## orthorhombic LaRh (No. 63)
r²SCAN results
net magnetic moment μ: 0.00 Bohr magnetons per atom

## rhombohedral GeIr4Te7 (No. 146)
r²SCAN results
calculated band gap Eg: 0.00 eV

## monoclinic Bi15Te22 (No. 8)
r²SCAN+rVV10 results
K0: 15 GPa

## PtCd (P213), (201) surface
r²SCAN results
surface formation energy: 1.03 J/m²